## D0c Pt3Al, neutral Pt on the Al site, 32-atom host supercell
GGA-PBE results
density of states within about 0.4 eV of the Fermi level: 0.754 states/eV per atom

## (0001) hexagonal-diamond germanium surface, H-terminated 6.7 Å slab
RPBE results
ionization potential: 4.07 eV

## (11-20) hexagonal tungsten mononitride surface (P-6m2), 7.2 Å thin film
GGA-PBE results
mean distance to the nearest neighbour: 2.141 Å
distance between the film's outermost nuclei: 5.603 Å
shortest distance between two atoms: 2.103 Å

## 2H-SnS2 (P-3m1), sheet, 2 layers
PBE0@PBE results
electron affinity: 4.82 eV
experiment: SnS2 (P-3m1): electron affinity = 4.24 eV

## wurtzite aluminum nitride
PBE+D3(BJ) results
remark: doubtful: it includes the strain energy of another functional's geometry
formation energy: -1.50 eV per atom
experiment: formation enthalpy = -318 kJ/mol (hexagonal, 298.15 K)

## Al4GeO8 (C2/m)
LDA results
calculated widest gap near the Fermi level: 3.973 eV
calculated gap between filled and empty levels: 3.973 eV

## ThSbTe (P4/nmm), neutral Th vacancy, 24-atom cell, from the pure elements
PET-OMat-S (machine-learned potential) results
formation energy: 1.90 eV

## TaAl12 (Im-3)
GGA-PBE results
remark: without LO-TO splitting
highest zone-center phonon frequency: 326 cm⁻¹

## ordered Sn0.25Ge0.5Si0.25O2 (Cmm2), neutral vacant O site (next to 2 Ge and 1 Si), 24-site supercell, all Δμ = 0 relative to the elemental phases
MACE-MPA-0 (machine-learned potential) results
formation energy: 4.29 eV

## Ga3Se2S, sheet
GGA-PBE results
remark: doubtful: the cell and its end members may not have kept one structure
energy of mixing from GaSe and GaS as such sheets: 1.355 meV/atom

## rock-salt PbTe (Fm-3m), (001) surface, 9.6 Å film
GGA-PBE results
remark: doubtful: it includes the strain energy of another functional's geometry
surface energy: 0.19 J/m²

## (001) NaCl-type tin arsenide surface, 17.1 Å thin film
GGA-PBEsol results
remark: doubtful
density of states within about 0.2 eV of the Fermi level: 0.500 states/eV per atom

## (11-20) ordered In0.5Al0.5Sb surface (P3m1), 4.5 Å thin film
rSCAN results
calculated band gap: 1.67 eV

## Hf5ZrAlGaN2 (Cm)
PET-MAD-S 1.6 (machine-learned potential) results
bulk modulus: 130 GPa

## NiGa2S4 (P-3m1), sheet, 1 layer
PBE+D2 results
remark: not the ground state
net magnetic moment: 0.05 μB per atom

## Ga2AlSb3 (Imm2)
HSE06@PBE results
calculated smallest direct gap: 1.072 eV